- MgZnGa (F-43m): AM05 density of states within about 0.2 eV of the Fermi level 0.325 states/eV per atom, mean Fermi velocity 10.38 10⁵ m/s